## Li3IrO3 in P4_2/mnm
DFT-r2SCAN results
bulk elastic modulus: 74 GPa